Within DFT (LDA), wz-AlN:Zn,Ti with 16.7% Zn and 16.7% Ti as percentages of all cation sites (zero stress, single Al32Zn8Ti8N48 SQS, homogeneous polarization switching via the nonpolar h-BN-like phase) (remark: the same calculation in r2SCAN+rVV10 missed its lab check; real films switch at far lower fields) is found to have a forward intrinsic coercive field (maximum-slope estimate from the switching path) of 17.3 MV/cm and an intrinsic coercive field for backward switching, from the steepest slope of the energy path of 17.0 MV/cm.

A surface F atom (bonded to 2 Hf; 1.1 Å below the adsorbate-free surface's top heavy atom; one of 2 alike) beside intact adsorbed SiMe3Cl on fluorinated monoclinic HfO2(-111), with 18.3 F per nm² (coverage 0.76 per nm²) was studied in HSE06 ΔSCF on r2SCAN+rVV10 geometries (remark: its lab check passed, but had no case like this; the surface is metastable, as it has a lower form; a bond of the surface opens), where its fluorine 1s ionisation energy referred to the adsorbate-free surface's vacuum level after calibration against a single measured line equals 692.93 eV.

Within r2SCAN+rVV10, one NO molecule on free-standing monolayer h-BN with a four-atom hole (one N and its three neighbours) whose 6 rim atoms are replaced by O is found to have a zero-point energy correction at the permeation transition state relative to the free gas of 0.060 eV.

Within r2SCAN + T-matrix and Boltzmann transport, a rhodium atom occupying an indium lattice site in bixbyite In2O3 (Ia-3) (indium site of S6 point symmetry, uncharged, [defect] = 1 × 10²⁶ m⁻³) (remark: this method missed its lab check) is found to have a mean phonon-defect scattering rate τ⁻¹ at 0.5 THz from the force-constant perturbation V_K alone of 0.0086 ns⁻¹, a mean phonon-defect scattering rate τ⁻¹ at 1 THz from the force-constant perturbation V_K alone of 0.11 ns⁻¹, a mean phonon-defect scattering rate τ⁻¹ at 1.5 THz from the force-constant perturbation V_K alone of 0.49 ns⁻¹, a mean phonon-defect scattering rate τ⁻¹ at 2 THz from the force-constant perturbation V_K alone of 1.5 ns⁻¹, a mean phonon-defect scattering rate τ⁻¹ at 3 THz from the force-constant perturbation V_K alone of 19 ns⁻¹ and a mean phonon-defect scattering rate τ⁻¹ at 4 THz from the force-constant perturbation V_K alone of 28 ns⁻¹.

Within r2SCAN+rVV10//rev-vdW-DF2, SiCl3I adsorbed on Co/Si-terminated CoSi(100) (remark: the same calculation in rev-vdW-DF2 missed its lab check; the slab's lower magnetic state isn't used) is found to have an adsorption energy E_ads (negative = bound) of -1.15 eV and a formation energy w.r.t. HCl(g) + SiH4(g) + HI(g) + H2(g) of -4.29 eV.

Within DFT-r2SCAN, an In atom (bonded to 6 O; 3.96 Å from the defect) at an O vacancy holding one H (charge -1; as H on metal; the missing O was bonded to 4 In; nearest metals In at 1.9 Å, In at 2.2 Å, In at 2.3 Å, In at 2.7 Å and Zn at 2.9 Å) in a-InZnO (In:Zn = 1:2) (remark: not checked against measurements; a learned potential made the glass; it may ionize in a larger cell; metals trap two of the electrons, and in HSE06 such forms are almost never as stable as charge +1; without the cell's charged background, about 0.2 eV higher per unit of positive charge; with the core hole its sign may differ) is found to have an In 1s binding energy shift without final-state effects, relative to the In average in the defect-free film of -0.43 eV and an In 1s BE shift (initial state only, same atom, defective minus pristine) of -0.10 eV.

the gas-phase dissociation SeHEt⁻ (in loosely held pieces) → SeH + C2H5⁻ was studied in ωB97M-V//ωB97X-D3(BJ) (remark: not checked against measurements; the ion is at best metastable), where its 0 K dissociation energy equals 2.48 eV.

Within r2SCAN ΔSCF on r2SCAN+rVV10 geometries, a Cl atom (in a molecule with no bond to the surface; accepting 2 H bonds from O) of intact adsorbed SiMe3Cl on amorphous InGaZnO4 with 6.9 OH per nm² (coverage 0.86 per nm²) (remark: not checked against measurements; one small patch, and a learned potential made the glass; the surface is metastable, as it has a lower form; partly dissociated, with a bond stretched by over 18%; at best metastable, as a reacted form is lower) is found to have a Cl 2p3/2 core-electron binding energy (CEBE) shift referenced to Cl attached to Si in an isolated Si(CH3)3Cl molecule of -2.92 eV, an initial-state part of the Cl 2p3/2 shift (relative to Cl bonded to Si in gaseous SiMe3Cl) of -1.53 eV and a final-state (screening) part of the Cl 2p3/2 shift (relative to Cl bonded to Si in gaseous SiMe3Cl) of -1.39 eV.

N2H4/α-cristobalite SiO2(101) with 4.9 Si–CH3 nm⁻² (undissociated, 0.61 molecules/nm²) was studied in rev-vdW-DF2//r2SCAN+rVV10 (remark: not checked against measurements), where its adsorption energy (negative if bound) equals -0.33 eV.

Within RPBE + defect scattering theory, a silicon atom occupying an aluminum lattice site in RuAl (Pm-3m) (remark: not checked against measurements) is found to have a residual resistivity per atomic percent in the dilute limit of 0.488 μΩ cm per at.%.

The complex formed by a substitutional indium dopant and an iron interstitial in diamond cubic Si (charge 0, spin 3/2, about C2v symmetry, nucleus: In with 4 Si at 2.51 to 2.62 Å and 1 Fe at 2.74 Å, part of the defect, 2.74 Å from the atom with the most spin) was studied in DD-PBE0 on HSE06 geometries, where its local spin population from Voronoi analysis equals 0.070 electrons.

An O atom (bonded to 3 In and 1 Ga; 2.91 Å from the defect) (the lower in coupling of 2 such) at an O vacancy holding one H (charge +1; as H on metal; the missing O was bonded to 3 In and 1 Ga; nearest metals In at 2.0 Å, In at 2.2 Å, In at 2.3 Å, Ga at 2.9 Å and In at 3.7 Å) in amorphous In-Ga oxide (In:Ga = 3:1) was studied in DFT-r2SCAN (remark: such values missed their lab check; a learned potential made the glass), where its C_Q(¹⁷O) equals 2.57 MHz and its asymmetry η_Q of the quadrupole coupling tensor equals 0.73.

CH3CN adsorbed on Si-terminated CoSi2(111) was studied in rev-vdW-DF2, where its ΔZPE_ads equals 0.04 eV, its net charge of the adsorbed species by Bader analysis equals -1.40 e, its work function change upon adsorption at one adsorbate per 1.12 nm² equals -0.41 eV and its highest harmonic wavenumber of the adsorbate equals 3017 1/cm.

Within B2GP-PLYP-D3(BJ)//ωB97X-D3(BJ), gaseous SiH2(NMe2) (name: (dimethylamido)dihydridosilicon) (remark: not checked against measurements) is found to have a first vertical ionization energy of 6.97 eV, an adiabatic ionization energy of 6.19 eV, a vertical first electron affinity of 0.26 eV, an EA_ad of 0.98 eV and a vertical detachment energy of the anion of 1.80 eV.

a Si vacancy near the interface of SiO2 on 4H-SiC(11-20) (on the 4H-SiC side, 5.3 Å from interface 2, site with 4 C nearest neighbors) was studied in DFT-HSE06 (remark: one site in one model; this method missed its lab check), where its C-13 Fermi-contact coupling constant of the atom with the highest spin density, charge state -3 equals 131.3 MHz.

Within r2SCAN-D4//ωB97X-D3(BJ), the electron-impact fragmentation of SiH3Br gas into the cation SiH3⁺ and the atomic anion Br⁻ (remark: not checked against measurements) is found to have a thermochemical threshold at 0 K of 8.85 eV.

The reaction BuPO3H2 → O2P(OH)Bu* + H* (by O-H scission; BuPO3H2 = butylphosphonic acid) on a-WO3 surface (4.1 OH nm⁻²) representing the native oxide of tungsten (1.46 nm² supercell) was studied in rev-vdW-DF2//r2SCAN+rVV10 (remark: not checked against measurements; one patch of a glass that a learned potential made; the product is barely a minimum), where its ΔE_r for forming the adsorbed products from the non-interacting reactants equals -1.07 eV.

Within optB88-vdW//r2SCAN+rVV10, the reaction O-H* + HfCl4 → O-HfCl3* + HCl at a full inhibitor layer of pyridine (bound by pyridine + H* → C5H6N*; 1.4 per nm²) on amorphous TiO2 surface bearing 4.1 OH groups per nm² (1.46 nm² supercell) (remark: not checked against measurements; includes a rearrangement of the surface; one patch of a glass that a learned potential made; the reference layer relaxed to a lower form) is found to have an overall reaction energy, separated reactants to separated products of -0.39 eV.

Within ωB97M-V//PBE0-D3(BJ), the gas-phase reaction SbMe2(hmds) → SbMe2 + hmds (hmds: bis(trimethylsilyl)amido) (remark: not checked against measurements) is found to have a bond dissociation enthalpy at 298 K of 287.3 kJ/mol, a ΔG (298 K, 1 bar) of 222 kJ/mol, a ΔG (500 K, 1 bar) of 178 kJ/mol and a ΔG (700 K, 1 bar) of 135 kJ/mol.

Within RPBE//rev-vdW-DF2, the reaction AlBr2I* → AlBr2* + I* on Al/Sc-terminated Al3Sc(111) (remark: the saddle has no imaginary mode on a rigid slab) is found to have an activation energy (E_a) relative to the adsorbed reactant state of 0.13 eV and an E_a,app (from the gas-phase reactant) of -1.08 eV.

Nb7B6C3 (Cmmm) (r²SCAN meta-GGA geometry, axes labelled b, c, a from longest to shortest) was studied in DFT-r2SCAN, where its ballistic-limit conductance per cross-sectional area, current crossing the (111) plane equals 0.342 ×10¹⁵ S/m².

Within scalar-relativistic LDA, an isolated pair of neutral H and Pd atoms (lowest electronic state found, relative to the separate atoms) (remark: not checked against measurements) is found to have an interaction energy at a separation of 1.2 Å of -1.625 eV and an interaction energy at a separation of 1.3 Å of -2.517 eV.

A surface Mg atom (bonded to 5 O, and to O of the adsorbate; 1.1 Å below the adsorbate-free surface's top heavy atom; one of 3 alike) beside the adsorbed product of the step OH* + MeSO3H → O3SMe* + H2O on hydroxylated MgO(111) substrate with 13.1 × 10¹⁴ bridging OH groups/cm² (1.09 nm⁻² coverage) was studied in r2SCAN ΔSCF on r2SCAN+rVV10 geometries (remark: its lab check passed, but had no case like this; its calibration, in a metal, may not carry over; the product may have lower forms), where its magnesium 2p3/2 ionisation energy referred to the adsorbate-free surface's vacuum level after calibration against a single measured line equals 51.80 eV.

the gas-phase H-loss channel [BHBr2]⁺ → [BBr2]⁺ + H was studied in ωB97M-V//ωB97X-D3(BJ) (remark: not checked against measurements), where its 0 K dissociation energy equals 0.97 eV.